DFT results

1. In-Ga-Zn oxide (amorphous, 1:2:1 metal atomic ratio), O atom (bonded to 1 In, 1 Ga and 1 Zn; 3.15 Å from the defect) at an O vacancy holding one H (charge +1; as H on metal; the missing O was bonded to 1 In and 2 Ga; nearest metals Ga at 1.7 Å, In at 2.7 Å, Ga at 2.9 Å, Ga at 3.0 Å and Zn at 3.1 Å): HSE06 on r2SCAN geometries (remark: such values missed their lab check; a learned potential made the glass) ¹⁷O quadrupole coupling C_Q (eQV_zz/h) 5.38 MHz
2. amorphous In-Ga oxide (In:Ga = 1:1), O atom (bonded to 2 In and 1 Ga at 1.82 to 2.23 Å), defect-free, quenched sample 7: r2SCAN with semicore states (remark: such values missed their lab check; a learned potential made the glass; the sign means little, as η is near 1) ¹⁷O quadrupole coupling C_Q (eQV_zz/h) -5.22 MHz
3. amorphous InZnO_x (In/Zn = 1/3), O atom (bonded to 1 In and 3 Zn; 3.51 Å from the defect) at two interstitial H from a split H2 (charge 0; as one H on metal and a hydroxyl; the metals nearest to either H are Zn at 1.6 Å, Zn at 2.3 Å, Zn at 2.4 Å, Zn at 2.4 Å and Zn at 2.6 Å): LAK on r2SCAN geometries (remark: such values missed their lab check; a learned potential made the glass) ¹⁷O quadrupole coupling C_Q (eQV_zz/h) -2.25 MHz
4. In-Ga-Zn oxide (amorphous, 2:1:1 metal atomic ratio), O atom (bonded to 2 In, 1 Ga and 1 Zn; 3.93 Å from the defect) at interstitial H (charge -1; as a hydroxyl; nearest metals Zn at 2.6 Å, Ga at 2.7 Å, In at 2.7 Å, In at 2.7 Å and Zn at 3.1 Å): LAK on r2SCAN geometries (remark: such values missed their lab check; a learned potential made the glass; it may ionize in a larger cell; metals trap two of the electrons, and in HSE06 such forms are almost never as stable as charge +1) ¹⁷O quadrupole coupling C_Q (eQV_zz/h) -2.43 MHz
5. amorphous GaZnO_x (Ga/Zn = 1/2), O atom (bonded to 1 Ga and 3 Zn; 2.77 Å from the defect) at an O vacancy holding one H (charge -1; as H on metal; the missing O was bonded to 4 Zn; nearest metals Zn at 1.7 Å, Zn at 2.0 Å, Zn at 2.3 Å, Zn at 2.7 Å and Zn at 3.3 Å): HSE06 on r2SCAN geometries (remark: such values missed their lab check; a learned potential made the glass; it may ionize in a larger cell; metals trap two of the electrons, and in HSE06 such forms are almost never as stable as charge +1; includes a lasting rearrangement of the glass) ¹⁷O quadrupole coupling C_Q (eQV_zz/h) -4.33 MHz
6. amorphous Ga2O3, O atom (bonded to 3 Ga; 3.25 Å from the defect) at interstitial H (charge -1; as a hydroxyl; nearest metals Ga at 2.5 Å, Ga at 2.5 Å, Ga at 2.8 Å, Ga at 2.9 Å and Ga at 3.1 Å): HSE06 on r2SCAN geometries (remark: such values missed their lab check; a learned potential made the glass; metals trap two of the electrons) ¹⁷O quadrupole coupling C_Q (eQV_zz/h) 6.12 MHz
7. amorphous InGaO_x (In/Ga = 2/1), O atom (bonded to 3 In and 1 Ga; 3.24 Å from the defect) at an O vacancy holding one H (charge +1; as H on metal; the missing O was bonded to 2 In and 2 Ga; nearest metals Ga at 1.8 Å, In at 2.2 Å, Ga at 2.3 Å, In at 2.4 Å and Ga at 3.4 Å): HSE06 on r2SCAN geometries (remark: such values missed their lab check; a learned potential made the glass; the structure isn't a minimum in HSE06) ¹⁷O quadrupole coupling C_Q (eQV_zz/h) 3.39 MHz
8. amorphous InZnO_x (In/Zn = 1/2), O atom (bonded to 2 In and 2 Zn; 2.52 Å from the defect) at an O vacancy (charge +2; the missing O was bonded to 2 In and 2 Zn; nearest metals In at 2.2 Å, Zn at 2.2 Å, In at 2.3 Å, Zn at 2.8 Å and Zn at 3.4 Å): r2SCAN meta-GGA (remark: such values missed their lab check; a learned potential made the glass) ¹⁷O quadrupole coupling C_Q (eQV_zz/h) -2.50 MHz, η (EFG) 0.16
9. amorphous In-Ga oxide (In:Ga = 3:1), O atom (bonded to 1 In and 2 Ga at 1.87 to 2.27 Å), defect-free, quenched sample 5: r2SCAN with semicore states (remark: such values missed their lab check; a learned potential made the glass) ¹⁷O quadrupole coupling C_Q (eQV_zz/h) -4.19 MHz
10. amorphous GaZnO_x (Ga/Zn = 1/1), O atom (bonded to 1 Ga and 3 Zn; 2.61 Å from the defect) at an O vacancy with one H 2.5 Å away (charge -1; as H on metal; the missing O was bonded to 1 Ga and 2 Zn; the metals nearest to the vacant site are Ga at 1.6 Å, Zn at 1.7 Å, Zn at 2.2 Å, Ga at 2.9 Å and Ga at 3.3 Å): r2SCAN meta-GGA (remark: such values missed their lab check; a learned potential made the glass; metals trap two of the electrons) ¹⁷O quadrupole coupling C_Q (eQV_zz/h) 3.30 MHz, η (EFG) 0.88
11. amorphous GaZnO_x (Ga/Zn = 5/1), O atom (bonded to 3 Ga; 3.00 Å from the defect) at an O vacancy with one H 2.4 Å away (charge -1; as H on metal; the missing O was bonded to 3 Ga; the metals nearest to the vacant site are Ga at 1.5 Å, Ga at 1.7 Å, Ga at 2.1 Å, Ga at 3.1 Å and Zn at 3.4 Å): LAK on r2SCAN geometries (remark: such values missed their lab check; a learned potential made the glass; metals trap two of the electrons) ¹⁷O quadrupole coupling C_Q (eQV_zz/h) 4.80 MHz
12. In-Ga-Zn oxide (amorphous, 2:1:3 metal atomic ratio), O atom (bonded to 2 In and 2 Zn; 3.68 Å from the defect) at interstitial H (charge +1; as a hydroxyl; nearest metals In at 2.6 Å, Ga at 2.6 Å, In at 2.7 Å, In at 3.1 Å and In at 3.2 Å): r2SCAN meta-GGA (remark: such values missed their lab check; a learned potential made the glass; includes a lasting rearrangement of the glass) ¹⁷O quadrupole coupling C_Q (eQV_zz/h) 1.77 MHz, η (EFG) 0.80
13. amorphous In-Zn oxide (In:Zn = 5:1), O atom (bonded to 3 In and 1 Zn; 2.98 Å from the defect) at interstitial H (charge -1; as a hydroxyl; nearest metals Zn at 2.4 Å, In at 2.6 Å, In at 2.9 Å, In at 3.0 Å and In at 3.0 Å): LAK on r2SCAN geometries (remark: such values missed their lab check; a learned potential made the glass; the structure isn't a minimum in HSE06; it may ionize in a larger cell; metals trap two of the electrons, and in HSE06 such forms are almost never as stable as charge +1; includes a lasting rearrangement of the glass) ¹⁷O quadrupole coupling C_Q (eQV_zz/h) 2.42 MHz
14. In-Ga-Zn oxide (amorphous, 1:3:2 metal atomic ratio), O atom (bonded to 1 In, 1 Ga and 2 Zn; 2.93 Å from the defect) at an O vacancy with one H 2.1 Å away (charge -1; as H on metal; the missing O was bonded to 1 In, 1 Ga and 1 Zn; the metals nearest to the vacant site are Zn at 1.5 Å, Ga at 1.6 Å, In at 2.4 Å, Ga at 3.1 Å and Zn at 3.3 Å): r2SCAN meta-GGA (remark: such values missed their lab check; a learned potential made the glass; the structure isn't a minimum in HSE06; metals trap two of the electrons, and in HSE06 such forms are almost never as stable as charge +1) ¹⁷O quadrupole coupling C_Q (eQV_zz/h) -2.27 MHz, η (EFG) 0.67
15. amorphous InGaO_x (In/Ga = 1/5), O atom (bonded to 3 Ga at 1.84 to 1.91 Å), quenched, defect-free, sample ID 4: LAK on r2SCAN geometries (remark: such values missed their lab check; a learned potential made the glass) ¹⁷O quadrupole coupling C_Q (eQV_zz/h) 5.64 MHz
16. In-Ga-Zn oxide (amorphous, 2:1:2 metal atomic ratio), O atom (bonded to 1 In, 1 Ga and 1 Zn at 1.83 to 2.16 Å), quenched, defect-free, sample ID 6: r2SCAN with semicore states (remark: such values missed their lab check; a learned potential made the glass) ¹⁷O quadrupole coupling C_Q (eQV_zz/h) 4.94 MHz
17. a-InGaZnO4 at a low density of 5.24 g/cm³, O atom (bonded to 1 In, 1 Ga and 1 Zn; to 2 In, 1 Ga and 1 Zn without the defect; 2.91 Å from the defect) at interstitial H (charge +1; as a hydroxyl; nearest metals Ga at 2.4 Å, In at 2.6 Å, Zn at 2.7 Å, Ga at 2.9 Å and Zn at 3.4 Å): r2SCAN meta-GGA (remark: such values missed their lab check; a learned potential made the glass) ¹⁷O quadrupole coupling C_Q (eQV_zz/h) 4.11 MHz, η (EFG) 0.09
18. amorphous GaZnO_x (Ga/Zn = 1/5), O atom (of a hydroxyl; neighbours Zn at 1.97 Å (which has 4 O), Zn at 2.04 Å (4 O), Zn at 2.12 Å (5 O); H at 0.987 Å; 0.99 Å from the defect) at interstitial H (charge +1; as a hydroxyl; nearest metals Zn at 2.4 Å, Zn at 2.4 Å, Zn at 2.5 Å, Zn at 2.5 Å and Zn at 2.7 Å): LAK on r2SCAN geometries (remark: such values missed their lab check; a learned potential made the glass) ¹⁷O quadrupole coupling C_Q (eQV_zz/h) -5.49 MHz, η (EFG) 0.20
19. In-Ga-Zn oxide (amorphous, 4:1:1 metal atomic ratio), O atom (neighbours Zn at 1.89 Å (which has 4 O), Zn at 1.96 Å (5 O), In at 1.98 Å (5 O); 2.5 Å from the defect) at an O vacancy with one H 3.7 Å away (charge -1; as H on metal; the missing O was bonded to 4 In; the metals nearest to the vacant site are Ga at 1.7 Å, In at 1.7 Å, In at 1.8 Å, In at 3.2 Å and Zn at 3.6 Å): HSE06 on r2SCAN geometries (remark: such values missed their lab check; a learned potential made the glass; it may ionize in a larger cell; metals trap two of the electrons, and in HSE06 such forms are almost never as stable as charge +1) ¹⁷O quadrupole coupling C_Q (eQV_zz/h) -5.00 MHz, η (EFG) 0.86
20. amorphous InZnO_x (In/Zn = 1/1), O atom (bonded to 3 In and 1 Zn; 3.43 Å from the defect) at interstitial H (charge +1; as a hydroxyl; nearest metals In at 2.4 Å, Zn at 2.4 Å, In at 2.7 Å, Zn at 2.7 Å and In at 2.7 Å): LAK on r2SCAN geometries (remark: such values missed their lab check; a learned potential made the glass; the sign means little, as η is near 1) ¹⁷O quadrupole coupling C_Q (eQV_zz/h) -1.44 MHz
21. amorphous InZnO_x (In/Zn = 1/5), O atom (bonded to 2 In and 2 Zn at 2.02 to 2.19 Å), quenched, defect-free, sample ID 4: LAK on r2SCAN geometries (remark: such values missed their lab check; a learned potential made the glass) ¹⁷O quadrupole coupling C_Q (eQV_zz/h) -2.91 MHz
22. amorphous InGaO_x (In/Ga = 1/2), O atom (bonded to 1 In and 2 Ga; to 2 In and 2 Ga without the defect; 3.63 Å from the defect) at an O vacancy holding one H (charge -1; as H on metal; the missing O was bonded to 1 In and 3 Ga; nearest metals Ga at 1.7 Å, Ga at 1.9 Å, Ga at 2.2 Å, In at 2.5 Å and Ga at 3.4 Å): LAK on r2SCAN geometries (remark: such values missed their lab check; a learned potential made the glass; it may ionize in a larger cell; metals trap two of the electrons, and in HSE06 such forms are almost never as stable as charge +1) ¹⁷O quadrupole coupling C_Q (eQV_zz/h) 5.06 MHz
23. amorphous In-Ga-Zn oxide (In:Ga:Zn = 3:1:2), O atom (bonded to 2 Ga and 2 Zn; to 2 Ga and 1 Zn without the defect; 3.21 Å from the defect) at an O vacancy with one H 2.8 Å away (charge -1; as H on metal; the missing O was bonded to 2 In, 1 Ga and 1 Zn; the metals nearest to the vacant site are In at 1.5 Å, In at 2.1 Å, Zn at 2.2 Å, Ga at 2.2 Å and Ga at 3.4 Å): LAK on r2SCAN geometries (remark: such values missed their lab check; a learned potential made the glass; metals trap two of the electrons, and in HSE06 such forms are almost never as stable as charge +1) ¹⁷O quadrupole coupling C_Q (eQV_zz/h) 2.20 MHz
24. amorphous In-Ga-Zn oxide (In:Ga:Zn = 1:4:1), O atom (bonded to 1 In, 1 Ga and 1 Zn; 3.28 Å from the defect) at interstitial H (charge -1; as a hydroxyl; nearest metals Ga at 2.3 Å, Zn at 2.6 Å, Ga at 2.6 Å, In at 2.8 Å and Zn at 2.9 Å): LAK on r2SCAN geometries (remark: such values missed their lab check; a learned potential made the glass; metals trap two of the electrons, and in HSE06 such forms are almost never as stable as charge +1; includes a lasting rearrangement of the glass) ¹⁷O quadrupole coupling C_Q (eQV_zz/h) 5.06 MHz
25. In-Ga-Zn oxide (amorphous, 3:2:1 metal atomic ratio), O atom (bonded to 2 In and 1 Ga at 1.81 to 2.17 Å), quenched, defect-free, sample ID 7: LAK on r2SCAN geometries (remark: such values missed their lab check; a learned potential made the glass) ¹⁷O quadrupole coupling C_Q (eQV_zz/h) 5.26 MHz
26. amorphous GaZnO_x (Ga/Zn = 2/1), O atom (of a hydroxyl; neighbours Ga at 1.90 Å (which has 4 O), Zn at 2.11 Å (5 O), Zn at 2.14 Å (5 O); H at 1.000 Å; 1.0 Å from the defect) at interstitial H (charge +1; as a hydroxyl; nearest metals Ga at 2.3 Å, Zn at 2.4 Å, Ga at 2.5 Å, Ga at 2.5 Å and Zn at 2.6 Å): r2SCAN meta-GGA (remark: such values missed their lab check; a learned potential made the glass; the sign means little, as η is near 1) ¹⁷O quadrupole coupling C_Q (eQV_zz/h) 4.49 MHz, η (EFG) 0.88
27. amorphous InZnO_x (In/Zn = 2/1), O atom (bonded to 4 In at 2.14 to 2.26 Å), quenched, defect-free, sample ID 8: LAK on r2SCAN geometries (remark: such values missed their lab check; a learned potential made the glass) ¹⁷O quadrupole coupling C_Q (eQV_zz/h) 1.55 MHz
28. amorphous In2O3, O atom (bonded to 4 In at 2.05 to 2.28 Å), quenched, defect-free, sample ID 5: r2SCAN with semicore states (remark: such values missed their lab check; a learned potential made the glass) ¹⁷O quadrupole coupling C_Q (eQV_zz/h) 2.60 MHz
29. In-Ga-Zn oxide (amorphous, 1:3:6 metal atomic ratio), O atom (bonded to 2 In and 2 Zn; 3.38 Å from the defect) at an O vacancy (charge +2; the missing O was bonded to 1 Ga and 3 Zn; nearest metals Zn at 2.0 Å, Zn at 2.0 Å, Ga at 2.2 Å, Zn at 2.8 Å and Ga at 3.0 Å): LAK on r2SCAN geometries (remark: such values missed their lab check; a learned potential made the glass; includes a lasting rearrangement of the glass) ¹⁷O quadrupole coupling C_Q (eQV_zz/h) 1.23 MHz
30. In-Ga-Zn oxide (amorphous, 3:1:1 metal atomic ratio), O atom (bonded to 1 In and 2 Ga; 2.95 Å from the defect) at an O vacancy (charge 0; the missing O was bonded to 2 In and 1 Ga; nearest metals In at 1.4 Å, Ga at 1.8 Å, In at 2.9 Å, In at 3.3 Å and Zn at 3.5 Å): r2SCAN meta-GGA (remark: such values missed their lab check; a learned potential made the glass; includes a lasting rearrangement of the glass; the sign means little, as η is near 1) ¹⁷O quadrupole coupling C_Q (eQV_zz/h) -2.92 MHz, η (EFG) 0.92
31. In-Ga-Zn oxide (amorphous, 5:1:6 metal atomic ratio), O atom (bonded to 4 In; 2.95 Å from the defect) at interstitial H (charge +1; as a hydroxyl; nearest metals In at 2.6 Å, In at 2.7 Å, In at 2.7 Å, Zn at 2.9 Å and Ga at 2.9 Å): HSE06 on r2SCAN geometries (remark: such values missed their lab check; a learned potential made the glass; includes a lasting rearrangement of the glass) ¹⁷O quadrupole coupling C_Q (eQV_zz/h) 3.77 MHz
32. In-Ga-Zn oxide (amorphous, 10:1:1 metal atomic ratio), O atom (bonded to 4 In at 2.11 to 2.35 Å), quenched, defect-free, sample ID 6: r2SCAN with semicore states (remark: such values missed their lab check; a learned potential made the glass) ¹⁷O quadrupole coupling C_Q (eQV_zz/h) 3.34 MHz